DFT results

Ir self-interstitial diffusion along the Σ3 (112)[1-10] symmetric tilt GB in CsCl-type IrAl by RPBE (remark: not checked against measurements) → defect segregation energy with respect to bulk IrAl (negative = bound) -2.08 eV